We ran rev-vdW-DF2 on gold cluster (n = 6) on a monolayer MoTe2 support (most favorable adsorption geometry found, cluster unreacted with the surface) (remark: the same calculation in r2SCAN+rVV10 missed its lab check; the program warned about an electronic state; the flat form isn't level) and found that its reaction energy for cluster(N) → cluster(N−1) + isolated adatom, all adsorbed is 1.78 eV.
When an O atom (bonded to 2 Ga and 1 Zn; 2.94 Å from the defect) at an O vacancy (charge +2; the missing O was bonded to 2 Ga and 1 Zn; nearest metals Zn at 2.5 Å, Ga at 2.9 Å, Ga at 2.9 Å, Zn at 2.9 Å and Ga at 3.1 Å) in amorphous Ga-Zn oxide (Ga:Zn = 1:1) is calculated with r2SCAN meta-GGA (remark: such values missed their lab check; a learned potential made the glass; includes a lasting rearrangement of the glass), the oxygen-17 quadrupolar coupling C_Q is 6.35 MHz and the asymmetry parameter η of the electric field gradient tensor is 0.31.
When the reaction O-InMe2* + H2Se → O-InMe(SeH)* + CH4 (co-reactant's ligand exchange; following O-H* + InMe3 → O-InMe2* + CH4; the grafted In is bonded to one O and one OH of the surface) on α-cristobalite SiO2(101) with 4.9 single silanols per nm² (1.63 nm² cell) is calculated with RPBE//r²SCAN+rVV10 (remark: r2SCAN+rVV10 missed its lab check on barriers), the intrinsic activation energy (adsorbed state to transition state) is 0.84 eV, the transition state energy ETS referenced to the non-interacting reactants is 0.75 eV and the reverse barrier from the adsorbed products is 1.98 eV.
We ran ωB97M-V/SMD//B3LYP-D4 on the oxidation of the Ge–Si bond in the SiGe cluster model GeH2F-SiH3 by HO2⁻ in water (alternative path (not the lowest found) via multi-step oxidation, 3 extra explicit waters, 1 M etchant) (remark: this method missed its lab check; rough, as a constrained structure stands in for a saddle; the vibrations don't confirm a saddle; ωB97M-V's barriers for Ge and SiGe are far above those from measured etch rates) and found that its Gibbs free energy barrier at 25 °C (largest rise from the reactants or any preceding minimum) is 49.7 kJ mol⁻¹.
When an ordered monolayer of the phosphonic acid C6H7O3P (R-PO(OH)2 → RPO3H* + H*, R = phenyl, H* on a surface anion) on bare tetragonal SrTiO3(001), SrO-ended (1-molecule cell, 3.3 molecules/nm²) is calculated with r²SCAN+rVV10 on rev-vdW-DF2 geometries (remark: this kind of calculation missed its lab check; such changes were mostly too negative; protons moved, so the layer isn't quite the equation's product), the ΔΦ (vacuum level shift, no band bending) is 2.63 eV.
When a surface N atom (bonded to 2 Si, and to Al of the adsorbate; 0.2 Å below the adsorbate-free surface's top heavy atom; N-Si 1.68 to 1.70 Å, N-adsorbate Al 1.98 Å) beside the adsorbed product of the step AlMe2(OiPr) → AlMe(OiPr)* + Me* on bare β-Si3N4(0001) (coverage 0.67 per nm²) is calculated with r²SCAN ΔSCF on r²SCAN+rVV10 geometries (remark: its lab check passed, but had no case like this; the surface is metastable, as it has a lower form; the product may have lower forms), the N 1s core ionization energy (relative to the vacuum level of the surface with no adsorbate, calibrated using one experimental peak) is 401.92 eV, the N 1s chemical shift referenced to the substrate's own N 1s line is -0.72 eV, the initial-state contribution to the N 1s core-level shift relative to the substrate peak is -0.72 eV and the core-hole screening contribution to the N 1s BE shift relative to the substrate signal is 0.00 eV.
We ran rev-vdW-DF2//r²SCAN+rVV10 on the reaction WF6 → WF5* + F* (dissociative adsorption) on clean rhodium (111) surface (0.99 nm² surface cell) (remark: not checked against measurements; its electronic state is in doubt; r2SCAN+rVV10's magnetism here may be an artefact) and found that its ΔE_ads before reaction (negative if bound) is -0.04 eV, its energy change on going from the separated reactants to the product is 0.20 eV and its energy of the product at the best site found, relative to the separated reactants is -0.06 eV.
We ran optB86b-vdW on r²SCAN geometries on vacancy-assisted vanadium migration in W2C (P-31m) (substituting for W, as a complex with a vacant W site) (remark: not checked against measurements) and found that its vacancy–solute binding energy, positive for attraction is -0.02 eV.
When an O atom (neighbours Ga at 1.88 Å (which has 4 O), Zn at 2.09 Å (4 O), In at 2.21 Å (5 O), Ga at 2.23 Å (5 O); 2.1 Å from the defect) at an O vacancy (charge +2; the missing O was bonded to 1 In and 2 Ga; nearest metals In at 2.0 Å, Ga at 2.3 Å, Ga at 2.5 Å, Ga at 3.5 Å and Ga at 3.7 Å) in amorphous 2:3:1 indium-gallium-zinc oxide (1 eV broadening, energies calibrated against the measured ZnO peak) is calculated with r²SCAN with half a core hole (remark: such values missed their lab check; a learned potential made the glass; includes a lasting rearrangement of the glass), the onset energy of the oxygen K-edge NEXAFS spectrum at the 0.25 Mb level is 532.32 eV, the E_centroid (O K-edge XAS, 528–548 eV) is 538.45 eV, the 1st peak energy in O K-XANES (of 2 peaks) is 534.5 eV and the hν at the 2nd of 2 O K-edge absorption maxima is 541.7 eV.
When the gas-phase dissociative ionization e⁻ + PtF(acac) → Pt(acac)⁺ + F + 2 e⁻ (acac: acetylacetonato) is calculated with ωB97M-V//ωB97X-D3(BJ) (remark: not checked against measurements), the 0 K thermochemical limit for the reaction is 11.47 eV.
When the W_Al-O_i pair in Al2Cu (I4/mcm) (θ-type cell of 96 sites, r = 3.59 Å, 1 common host neighbour, 4 Al around O) is calculated with PBEsol on rescaled r²SCAN geometries (remark: not checked against measurements; the interaction reaches far, so further shells and periodic images may matter), the binding energy Eb (positive values indicate an attractive interaction) is 0.164 eV.
We ran HSE06 hybrid DFT on Rh on Cd's site in Mg3CdTe4 (P-43m) (an ordered alloy) and found that its FWHM at 300 K of the luminescence from hole capture by a centre of charge -1 is 0.31 eV.